{"compound": "Ga6InAs7", "space_group": "I-4m2", "system": "substitutional Ge impurity at the As site (site 4 of 4), substituted fraction x = 1/35", "method": "r2SCAN meta-GGA", "cell length a [Å]": 4.041, "unit-cell edge length c [Å]": 40.32, "mean distance between the dopant and its 4 nearest neighbours [Å]": 2.491, "change in average atomic volume [%]": 0.029}
{"compound": "Zr6N", "space_group": "C2/m", "system": "C substituting for N, 1 in 4", "method": "r2SCAN meta-GGA", "cell length a [Å]": 5.693, "lattice parameter b [Å]": 9.864, "unit-cell edge length c [Å]": 5.199, "mean distance between the dopant and its 6 nearest neighbours [Å]": 2.279, "change in average atomic volume [%]": 0.696}
{"compound": "Cu2PbTe3", "space_group": "Cm", "method": "DFT (PBEsol)", "cell length a [Å]": 7.479, "lattice parameter b [Å]": 13.17, "unit-cell edge length c [Å]": 4.310, "ρ [g/cc]": 6.862, "mean NN distance [Å]": 2.603, "average distance d_avg from Cu to the 4 nearest atoms [Å]": 2.537}
{"compound": "InZr2Mg", "space_group": "P4/mmm", "system": "substitutional Zn impurity at the Mg site, substituted fraction x = 1/8", "method": "r2SCAN meta-GGA", "cell length a [Å]": 4.420, "unit-cell edge length c [Å]": 4.429, "mean distance between the dopant and its 12 nearest neighbours [Å]": 3.088, "change in average atomic volume [%]": -0.918}
{"compound": "CuScOS", "space_group": "R-3m", "method": "HSE06 hybrid DFT", "cell length a [Å]": 3.637, "unit-cell edge length c [Å]": 28.67, "ρ [g/cc]": 4.748, "mean NN distance [Å]": 2.199, "shortest interatomic distance d_min [Å]": 2.077}
{"compound": "Cd2Hg2STe3", "space_group": "Cm", "method": "r2SCAN meta-GGA", "cell length a [Å]": 14.99, "lattice parameter b [Å]": 4.537, "unit-cell edge length c [Å]": 7.842, "lattice parameter β (conventional cell) [degrees]": 100.3}
{"compound": "Zr3YN4", "space_group": "Pm-3m", "system": "substitutional Sc impurity at the Zr site, substituted fraction x = 1/12", "method": "r2SCAN meta-GGA", "cell length a [Å]": 4.649, "mean distance between the dopant and its 6 nearest neighbours [Å]": 2.318, "change in average atomic volume [%]": -0.232}
{"compound": "CoPt2Al", "space_group": "P4/mmm", "method": "r2SCAN meta-GGA", "remark": "doubtful: the run may have ended in a false, metastable or unconverged electronic or spin state", "cell length a [Å]": 3.918, "unit-cell edge length c [Å]": 3.604}
{"compound": "Zr2HfB6", "space_group": "P-31m", "method": "r2SCAN meta-GGA", "cell length a [Å]": 5.469, "unit-cell edge length c [Å]": 3.526}
{"compound": "SeS", "space_group": "P212121", "system": "substitutional Br impurity at the S site (site 2 of 2), substituted fraction x = 1/16", "method": "rVV10", "cell length a [Å]": 6.757, "lattice parameter b [Å]": 7.551, "unit-cell edge length c [Å]": 8.419, "mean distance between the dopant and its 2 nearest neighbours [Å]": 2.839, "change in average atomic volume [%]": 2.090}
{"compound": "RhBO3", "space_group": "R-3c", "system": "substitutional Ru impurity at the Rh site, substituted fraction x = 1/8", "method": "r2SCAN meta-GGA", "cell length a [Å]": 4.659, "unit-cell edge length c [Å]": 14.46, "mean distance between the dopant and its 6 nearest neighbours [Å]": 2.041, "change in average atomic volume [%]": 0.250}
{"compound": "BaCuTe2", "space_group": "P4/nmm", "method": "r2SCAN meta-GGA", "cell length a [Å]": 4.910, "unit-cell edge length c [Å]": 10.31, "ρ [g/cc]": 6.090, "mean NN distance [Å]": 2.838, "average distance d_avg from Ba to the 14 nearest atoms [Å]": 3.819}